We ran GGA-PBEsol on CoReS4 in Cmmm and found that its electronic DOS in a window of about ±0.2 eV centered on the Fermi energy is 0.871 states/eV per atom.

When Re4Fe2PtNi3 in P4mm (on the lattice of Mn4Fe2PtNi3) is calculated with GGA-PBEsol, the electronic DOS in a window of about ±0.2 eV centered on the Fermi energy is 1.061 states/eV per atom, the spin polarization near the Fermi level is 9.72 % and the largest single-site spin moment (m_max) is 1.895 Bohr magnetons.

When TiNiGe in P-62m is calculated with optPBE-vdW, the electronic DOS in a window of about ±0.2 eV centered on the Fermi energy is 0.686 states/eV per atom.

When neptunium monotelluride (NpTe) in Fm-3m is calculated with TASK, the electronic DOS in a window of about ±0.2 eV centered on the Fermi energy is 2.210 states/eV per atom, the mean magnitude of the group velocity on the Fermi surface is 0.981 10⁵ m/s, the spin polarization near the Fermi level is 91.69 % and the largest single-site spin moment (m_max) is 4.433 Bohr magnetons.

When MgSc2Ni in P4/mmm is calculated with DFT-LDA, the electronic DOS in a window of about ±0.2 eV centered on the Fermi energy is 0.770 states/eV per atom and the mean magnitude of the group velocity on the Fermi surface is 3.324 10⁵ m/s.

We ran HISS on ScNi6Zn in P-6m2 and found that its electronic DOS in a window of about ±0.2 eV centered on the Fermi energy is 0.311 states/eV per atom, its spin polarization near the Fermi level is 4.63 % and its largest single-site spin moment (m_max) is 0.803 Bohr magnetons.

When PdPt2AgO6 in Cmmm (+2.4% biaxial strain in the (001) plane, other dimensions held) is calculated with WC, the electronic DOS in a window of about ±0.2 eV centered on the Fermi energy is 0.399 states/eV per atom.

We ran r²SCAN on PtCo2CuRuAl5 in Cm (+1.5% uniaxial strain along [010]) and found that its electronic DOS in a window of about ±0.2 eV centered on the Fermi energy is 0.574 states/eV per atom, its strain energy per atom is 2.051 meV per atom and its σ_uniaxial (tensile > 0) is 3.214 GPa.